First-principles data

| crystal | symmetry | system | functional | remark | result | measured |
|---|---|---|---|---|---|---|
| tetragonal ordered Ir<sub>3</sub>Sn<sub>0.5</sub>Ge<sub>0.5</sub> | P4/nbm, no. 125 | - | r²SCAN | - | calculated density 18.54 g/cc; mean nearest-neighbour (NN) spacing 2.544 angstrom; cell parameter a 5.351 angstrom; unit-cell edge length c 8.410 angstrom | - |
| β-mercury sulfide | - | - | r²SCAN | - | relative total energy (R3m phase taken as zero) -1.75 meV/atom | - |
| tetragonal Sr<sub>4</sub>Sb<sub>2</sub>Se | I4/mmm, no. 139 | - | SCAN | - | formation energy per atom -1.3 eV atom⁻¹ | - |
| trigonal ordered NbS<sub>0.5</sub>Se<sub>0.5</sub>Te | P3m1, no. 156 | P3m1 order with 20% unlike pairs | rVV10 | - | density of states within about 0.4 eV of the Fermi energy 0.760 states/eV per atom; energy measured from that of the P3m1 ordering with an unlike-pair fraction of 0% -1.957 meV/atom | - |
| orthorhombic AlPdLa | Pnma, no. 62 | - | PBEsol | - | atomic volume 21 Å3/atom | - |
| tetragonal arsenic(III) oxide (As<sub>2</sub>O<sub>3</sub>) | P-42<sub>1</sub>c, no. 114 | - | HSE06 | - | calculated bandgap 4.3 eV | As2O3 (phase not stated): band gap = 4.0 eV (approximate value) |
| rhombohedral Al<sub>2</sub>In<sub>4</sub>P<sub>3</sub>Sb<sub>2</sub>As | R3, no. 146 | -0.75% biaxial strain in the (10-10) plane | PBEsol0 | - | calculated bandgap 1.1 eV | - |
| Ca2MoSeO8 | I-4 | +1.8% shear strain between [110] and [001] | HSE06 | - | mean nearest-neighbour (NN) spacing 1.825 angstrom; shortest bond length from Mo to its first coordination sphere 1.763 angstrom; maximum distance from Mo to its first-shell neighbors 1.765 angstrom | - |
| orthorhombic ordered W<sub>0.5</sub>Mo<sub>0.5</sub>IrNi<sub>2</sub> | Amm2, no. 38 | - | PET-OMat-S (machine-learned potential) | without LO-TO splitting | maximum zone-center phonon frequency (no LO-TO splitting) 242 cm-1 | - |
| rhombohedral NiTa<sub>8</sub>C<sub>4</sub>S<sub>8</sub> | R-3m, no. 166 | -0.5% biaxial strain in the (0001) plane | PBEsol | - | net magnetization 0.0 μB/atom | - |
| Pt2VTeSe5 | Cm | - | optPBE-vdW | doubtful: it relaxed to a cell whose proportions differ from the given one's by over 8% | atomic volume 23 Å3/atom | - |
| tetragonal Pt<sub>2</sub>NpGe<sub>2</sub> | I4/mmm, no. 139 | - | HSE06 | not the ground state | density of states within about 0.2 eV of the Fermi energy 0.431 states/eV per atom; spin polarisation near the Fermi level -5.06 %; max. atomic spin moment m<sub>s</sub> 3.828 μ_B | - |
| tetragonal VTa<sub>2</sub> | I4/mmm, no. 139 | - | PBEsol | - | calculated bandgap 0.0 eV | - |
| tetragonal In<sub>5</sub>Co<sub>4</sub>Fe | P4/mmm, no. 123 | +1.6% uniaxial strain along [110] | r²SCAN | - | density of states within about 0.2 eV of the Fermi energy 0.523 states/eV per atom; spin polarisation near the Fermi level -26.59 %; max. atomic spin moment m<sub>s</sub> 2.661 μ_B | - |
| BaNbP2 | R-3m | - | PBEsol | - | elastic Debye temperature θ<sub>D</sub> 364.8 K | - |
| hcp nickel | - | +1.5% uniaxial strain along [0001] | PBEsol | - | cell parameter a 2.437 angstrom; unit-cell edge length c 4.075 angstrom; calculated density 9.303 g/cc; mean nearest-neighbour (NN) spacing 2.437 angstrom; shortest bond length from Ni to its first coordination sphere 2.437 angstrom; maximum distance from Ni to its first-shell neighbors 2.476 angstrom | unstrained Ni (fcc, Fm-3m): density = 8.9 g/cm³ (298 K); unstrained Ni (α, hcp, P63/mmc): a = 2.49 Å |
| alpha-cristobalite germania | - | +3.6% shear strain between [100] and [001] | DD-PBE0 | - | calculated minimum direct band gap 7.452 eV | unstrained GeO2 (rutile, P42/mnm): optical gap = 5.35 eV (direct-allowed transition) |
| Pt5ZnSi | P4/mmm | - | PBEsol | - | isotropic shear modulus μ (Hill approximation) 82.52 GPa; modulus of elasticity (Hill average) 221.6 GPa; elastic stiffness constant C<sub>11</sub> 320.8 GPa; elastic stiffness constant C<sub>12</sub> 211.4 GPa; elastic stiffness constant C<sub>13</sub> 185.5 GPa; elastic stiffness constant C<sub>33</sub> 312.9 GPa | - |
| orthorhombic IrRu<sub>5</sub>W<sub>2</sub> | Amm2, no. 38 | - | MACE-MPA-0 (machine-learned potential) | - | formation energy per atom -0.2 eV atom⁻¹ | - |
| triclinic silica (SiO<sub>2</sub>) | P1, no. 1 | +2% uniaxial strain along [100] | PBEsol | doubtful: it relaxed to a cell whose proportions differ from the given one's by over 8% | harmonic average of the effective mass of holes over crystal directions 4.563 m₀; strain-induced change in total energy 2.214 meV/atom; σ (uniaxial, tension positive) 2.153 GPa | - |
| InAlSe2 | P4/mmm | - | r²SCAN | - | calculated bandgap 0.0 eV | - |
| rhombohedral LuGe<sub>3</sub>O<sub>6</sub>H<sub>3</sub> | R3m, no. 160 | - | PBEsol | - | harmonic average of the effective mass of holes over crystal directions 2.607 m₀ | - |
| monoclinic C<sub>3</sub>Cl<sub>3</sub>BrN<sub>2</sub>S<sub>3</sub> | P2<sub>1</sub>/m, no. 11 | - | rVV10 | without LO-TO splitting | maximum zone-center phonon frequency (no LO-TO splitting) 1366 cm-1 | - |
| trigonal Mn<sub>3</sub>Zn<sub>3</sub>Se<sub>2</sub>Te<sub>4</sub> | P3m1, no. 156 | - | r²SCAN | - | density of states within about 0.4 eV of the Fermi energy 0.104 states/eV per atom; spin polarisation near the Fermi level -64.33 %; max. atomic spin moment m<sub>s</sub> 4.424 μ_B | - |